compound, space group, functional, net magnetic moment [μB/atom]
orthorhombic AgNiF3, Cmcm, DFT-r2SCAN, 0.00
Ti7Ga2Sn2B8, Pmn21, DFT-r2SCAN, 0.00